DFT results

Task: estimate the optB88-vdW result for a sheet of HfZrSnSeS5.
Answer: energy of mixing from HfZrSnSe6 and HfZrSnS6 as such sheets 12.97 meV/atom